At the GGA-PBEsol level, tetragonal Ru2CoNiAl4 [P4/mmm, no. 123] (P4/mmm order with 100% unlike pairs) shows a volume of 12.3 Å³/atom.
According to GLLB-SC, a sheet of WMoO6 (-0.8% biaxial strain in its plane) has a mean electron mass of 0.59 m_e.
At the LAK level, orthorhombic CsRbLi2SSe [Amm2, no. 38] (remark: doubtful: it includes the strain energy of another functional's geometry) shows an energy of formation of -1.21 eV/atom.
According to GGA-PBEsol, hexagonal Ti2Co3Ge [P63/mmc, no. 194] has a lowest optical phonon at the zone centre (negative if imaginary) of 57.35 cm⁻¹.